First-principles data

[r2SCAN+D3(BJ)] Nb₂Mo₃S₇Se₃ (space group Cm): formation enthalpy = -1.06 eV atom⁻¹
[MACE-MPA-0 (machine-learned potential)] scandium indium nitride (ScIn₄N₅) (space group I4/m): formation enthalpy = -0.16 eV atom⁻¹
[MS0] tin platinum oxide (SnPtO₄) (space group Cmmm) (remark: doubtful: it includes the strain energy of another functional's geometry): formation enthalpy = -1.21 eV atom⁻¹
[vdW-DF2] indium gallium aluminum antimonide (In₃GaAl₄Sb₈) (space group Pm): formation enthalpy = -0.22 eV atom⁻¹